First-principles data

SrSn4 (R-3m, #166) | DFT-r2SCAN | bulk modulus 40 GPa
Ba2GeO3 (Pm, #6) | DFT-r2SCAN | E_f -2.44 eV/atom
Ba2Mn2Co4Ni4Be3Si3As4 (I4/mmm) | DFT-r2SCAN | atomic volume 14.6 Å³ per atom
ZnAu3GaSe4 (P21) | r2SCAN+rVV10 | theoretical bandgap energy 1.41 eV
Mo2CoNiPt3 (Imm2, #44) | DFT-r2SCAN (remark: the magnetic order is undecided) | site magnetic moment (max.) 2.17 Bohr magnetons | saturation magnetisation μ_0M_s 0.36 T | magnitude of the spin polarization at the Fermi level 26 % | FM stabilisation energy against the most favourable competing order 8 meV per magnetic atom
SrHfPtAu2 (Pmmm, #47) | DFT-r2SCAN | atomic volume 22.0 Å³ per atom
K3Ag3P2 (R-3m, #166) | r2SCAN+rVV10 | elastic shear modulus 14 GPa | elastic modulus 36 GPa
YSn2TaN4 (C2/c, #15) | r2SCAN+rVV10 | atomic volume 18.6 Å³ per atom
Sc2WCoOs4B2 (P4/mbm, #127), spin-unpolarized | DFT-r2SCAN | E_f -0.49 eV/atom
NaSbF6 (sodium antimony hexafluoride) (Fm-3m, #225), (210)-oriented surface | DFT-r2SCAN (remark: perhaps lowered by a distortion) | surface energy 0.18 J/m^2
BaZnTi2N4 (R3) | DFT-r2SCAN | theoretical bandgap energy 1.93 eV
LaAg3SnO5 (P21/c) | r2SCAN+rVV10 | net magnetization 0.00 μ_B/atom